rhombohedral GaMn4Ge3 (space group R3, #146) by r2SCAN → Mn 3d projected DOS at the Fermi level (states/eV per Mn atom) 0.74, Ga 4s projected DOS at the Fermi level (states/eV per Ga atom) 0.051, Ga 4p projected DOS at the Fermi level (states/eV per Ga atom) 0.27, Ge 4s projected DOS at the Fermi level (states/eV per Ge atom) 0.039, Ge 4p projected DOS at the Fermi level (states/eV per Ge atom) 0.25